First-principles data

- NiNbSi [F-43m, no. 216], (110) surface plane, 4.0 Å film: PET-OMat-S (machine-learned potential) surface formation energy 1.9 J m-2